Calculated properties

With PET-OMat-S (machine-learned potential), we obtain for bcc elemental iron (space group #229) (+2.25% strain along [110], no Poisson relaxation) an E(ε) − E(0) of 4.272 meV per atom and a uniaxial tensile stress (negative in compression) of 5.229 GPa. With GGA-PBEsol, we obtain for CaPb2Zr3O9 (space group Amm2) (+1% uniaxial strain along [010]) an E(ε) − E(0) of 0.782 meV per atom and a uniaxial tensile stress (negative in compression) of 1.802 GPa. With PET-OMat-S (machine-learned potential), we obtain for Rb2AgMnF6 (space group #225) (-1.6% [111] uniaxial strain) an E(ε) − E(0) of 0.561 meV per atom and a uniaxial tensile stress (negative in compression) of -0.678 GPa. With GGA-PBE, we obtain for PbTiO3 (space group Amm2) (+0.75% biaxial strain in the (001) plane) an E(ε) − E(0) of 1.130 meV per atom and a mean biaxial stress (tension positive) of 2.105 GPa. Calculations on 4H-ZnSe (space group P63mc) (+2.4% biaxial strain in the (0001) plane) with GGA-PBEsol yield an E(ε) − E(0) of 9.692 meV per atom and a mean biaxial stress (tension positive) of 2.938 GPa. With MACE-MPA-0 (machine-learned potential), we obtain for ordered Hf0.5Zr0.5W2 (space group #216) ((001)-plane biaxial strain: +1.5%) an E(ε) − E(0) of 8.163 meV per atom and a mean biaxial stress (tension positive) of 4.620 GPa. With r²SCAN, we obtain for GeSiCSn (space group #156) ((0001)-plane biaxial strain: +2.4%) an E(ε) − E(0) of 15.66 meV per atom and a mean biaxial stress (tension positive) of 5.351 GPa. With PET-OMAD-S (machine-learned potential), we obtain for Pt2CuAl (space group P4/mmm) (+3% uniaxial strain along [110], other dimensions held) an E(ε) − E(0) of 11.35 meV per atom and a uniaxial tensile stress (negative in compression) of 8.434 GPa. Calculations on Na2AgI3 (space group P-3m1) (-0.8% biaxial strain in the (0001) plane) with GGA-PBEsol yield an E(ε) − E(0) of 0.526 meV per atom and a mean biaxial stress (tension positive) of -0.292 GPa. With PET-MAD-S 1.6 (machine-learned potential), we obtain for MgZn2O3 (space group #156) ((0001)-plane biaxial strain: +2.4%) an E(ε) − E(0) of 8.494 meV per atom and a mean biaxial stress (tension positive) of 4.576 GPa. With PET-MAD-S 1.6 (machine-learned potential), we obtain for Hf5Nb3C8 (space group #123) (under biaxial strain of +1.5% in the (100) plane, other dimensions fixed) an E(ε) − E(0) of 9.698 meV per atom and a mean biaxial stress (tension positive) of 8.357 GPa. Calculations on CaMg2PBi (space group #156) (under biaxial strain of +3.6% in the (11-20) plane, other dimensions fixed) with GGA-PBEsol yield an E(ε) − E(0) of 19.81 meV per atom and a mean biaxial stress (tension positive) of 3.272 GPa. Calculations on MgCuO2 (space group #187) ((0001)-plane biaxial strain: +2%) with r²SCAN (remark: doubtful: the k-mesh, or the interpolation on it, may be too coarse) yield an E(ε) − E(0) of 5.553 meV per atom. Calculations on ordered BaZr0.5Ti0.5O3 (space group #123) (+0.8% [110] uniaxial strain) with SevenNet-l3i5 (machine-learned potential) yield an E(ε) − E(0) of 0.654 meV per atom and a uniaxial tensile stress (negative in compression) of 1.826 GPa. Calculations on ordered W0.75Mo0.25S0.75Se1.25 (space group #156) ((0001)-plane biaxial strain: -1.2%) with CHGNet 0.3.0+D3(BJ) (machine-learned potential) yield an E(ε) − E(0) of 2.821 meV per atom and a mean biaxial stress (tension positive) of -2.076 GPa. Calculations on ordered AlP0.5As0.5 (space group #156) (under biaxial strain of +3.6% in the (0001) plane, other dimensions fixed) with PET-MAD-S 1.6 (machine-learned potential) yield an E(ε) − E(0) of 30.96 meV per atom and a mean biaxial stress (tension positive) of 5.907 GPa.